Computed values

With r²SCAN+rVV10, we obtain for Fm-3m Al(111) on Fd-3m LiGa(111) a work of separation per unit area of 1.00 J/m2, a closest atomic contact across the interface of 2.63 Å and a V_CPD of 1.02 eV.

With r²SCAN+rVV10, we obtain for ZnGaPS (R3m) a shear modulus G of 46 GPa and an elastic modulus (E) of 118 GPa.

Calculations on SnSe(010) [Cmcm] grown on BaZrO3(100) with r²SCAN+rVV10 yield a work of separation per unit area of 0.907 J/m2, a closest atomic contact across the interface of 2.91 Å and an interfacial dipole energy of 0.364 eV.

With r²SCAN+rVV10 with HSE06 band edges, we obtain for the ZnP2(001)/CaMoO4(001) interface a valence band step from CaMoO4 to ZnP2 of 3.54 eV and a conduction band step from CaMoO4 to ZnP2 of 0.850 eV.

With r²SCAN+rVV10, we obtain for Fm-3m NdS(100) on P42/mnm SnO2(110) (remark: this method failed a lab check: work of separation) a work of separation per unit area of 2.14 J/m2.

Calculations on R-3m PdCoO2(0001) on P4/nmm TmOI(001), fit 2 with r²SCAN+rVV10 (remark: this method failed a lab check: work of separation) yield a work of separation per unit area of 1.22 J/m2.

With r²SCAN+rVV10, we obtain for Al(110) grown on Fe3Al2Si3(001) a closest atomic contact across the interface of 2.34 Å and an interfacial dipole energy of -0.261 eV.

With r²SCAN+rVV10 with HSE06 band edges, we obtain for the Ba2ZnN2(110)/ZnTe(110) interface a valence band step from ZnTe to Ba2ZnN2 of -0.0881 eV and a conduction band step from ZnTe to Ba2ZnN2 of -0.938 eV.

Calculations on a film of Cu(111) on As2S3(010) with r²SCAN+rVV10 with HSE06 band edges (remark: this method failed a lab check: a barrier's change between two metals on one substrate) yield a Schottky barrier to the conduction band of 1.27 eV and a Schottky barrier to the valence band of 1.44 eV.

With r²SCAN+rVV10, we obtain for Cu(100) grown on Ga2AsP(001) [zincblende (100)] (remark: this method failed a lab check: work of separation) a work of separation per unit area of 1.90 J/m2.

Calculations on Y3ZrN4 (Cmmm) with r2SCAN yield a work of adhesion at the interface with Al(111) calculated with the r2SCAN functional of 1.11 J/m2 and a wetting ratio with the aluminum (111) surface calculated using the r²SCAN meta-GGA of 0.59.

With r²SCAN+rVV10, we obtain for P-3m1 SrMg2Bi2(0001) on Fm-3m Cs2ZrCl6(111) a work of separation per unit area of 0.256 J/m2, a closest atomic contact across the interface of 2.71 Å and an interfacial dipole energy of 0.743 eV.

Calculations on the CuRhO2(01-12)/ZnIn2Te4(100) interface with r²SCAN+rVV10 with HSE06 band edges yield a valence band step from ZnIn2Te4 to CuRhO2 of -0.297 eV and a conduction band step from ZnIn2Te4 to CuRhO2 of 0.548 eV.

Calculations on a vertical Cu2WS4/HfNI heterostructure of monolayers with r²SCAN+rVV10 with HSE06 band edges (remark: this method failed a lab check: barrier for holes) yield a valence band step from Cu2WS4 to HfNI of 1.13 eV.

With r²SCAN+rVV10 with HSE06 band edges, we obtain for the AlGaAs2(100) [zincblende (110)]/LaRhO3(001) interface a valence band step from LaRhO3 to AlGaAs2 of 1.12 eV and a conduction band step from LaRhO3 to AlGaAs2 of 0.720 eV.

Calculations on a film of ZrSi2(010) on As2Te3(201) with r²SCAN+rVV10 with HSE06 band edges (remark: this method failed a lab check: a barrier's change between two metals on one substrate) yield a Schottky barrier to the conduction band of 0.296 eV and a Schottky barrier to the valence band of 0.369 eV.